Calculated properties

Q: What does hybrid DFT (HSE06) give for the (110) face of Heusler InCu2Y (Fm-3m) (slab thickness = 6.9 Å) (remark: doubtful: it includes the strain energy of another functional's geometry)?
A: The surface energy per unit area is 1.29 J/m2.

Task: estimate the HSE12 result for the (11-20) face of rhombohedral VZnLa2O6 (R-3) (slab thickness = 8.4 Å) (remark: doubtful: the result may have an error that comes from the set-up or the analysis).
Answer: maximum site-projected spin moment 0.823 μ_B

Task: estimate the DFT (r2SCAN) result for a neutral Zn vacancy (V_Zn) in tetragonal AlZnBa4 (P4/mmm) (relative to the pure elements, supercell of 24 atoms).
Answer: formation energy 0.87 eV

Task: estimate the hybrid DFT (HSE06) result for vanadium incorporated on the In sublattice (6-fold site) in trigonal In3Pd2 (P-3m1) (1 out of 18) (remark: doubtful: it includes the strain energy of another functional's geometry).
Answer: substitution energy E_sub 0.63 eV

Task: estimate the r2SCAN+D3(BJ)-ATM result for the (110) face of tetragonal ScYN2 (I41/amd) (slab thickness = 9.9 Å).
Answer: electron affinity χ 2.12 eV

Task: estimate the hybrid DFT (HSE06) result for Mn incorporated on the Fe sublattice (Mn_Fe) (next to 4 B, 8 Co, 1 Fe and 2 Ni) in orthorhombic NiCo4Fe3B4 (Cmm2) (1 out of 9) (remark: doubtful: it includes the strain energy of another functional's geometry).
Answer: substitution energy E_sub 0.11 eV

Q: What does DFT (r2SCAN) give for the (111) face of cubic Pt3Yb (Pm-3m) (slab thickness = 4.7 Å) (remark: doubtful)?
A: The mean nearest-neighbor separation is 2.773 Å and the shortest interatomic distance d_min is 2.725 Å.

Q: What does r2SCAN+SOC give for the (101) face of tetragonal AlPd3 (I4/mcm) (slab thickness = 6.7 Å)?
A: The work function φ is 4.83 eV.

Q: What does DFT (LDA) give for Zn substituting for Ge in Sr2NiGe (R3m) (1 in 7)?
A: The electronic density of states near the Fermi level (within about 0.4 eV) is 0.834 states/eV per atom.

Q: What does MACE-MPA-0 (machine-learned potential) give for In incorporated on the Zn sublattice (In_Zn) in orthorhombic Zn2Pd5Si (Pbam) (1 out of 8)?
A: The substitution energy E_sub is 0.15 eV.

Q: What does r2SCAN+SOC give for Mo incorporated on the Ti sublattice (Mo_Ti) (site 4 of 4) in monoclinic Ti7HfN8 (C2/m) (1 out of 21)?
A: The electronic density of states near the Fermi level (within about 0.4 eV) is 0.408 states/eV per atom.

Task: estimate the SevenNet-0 (machine-learned potential) result for orthorhombic MnV2Ti (Immm) (remark: doubtful: it relaxed to a cell whose proportions differ from the given one's by over 8%).
Answer: mean atomic volume 13.3 Å3/atom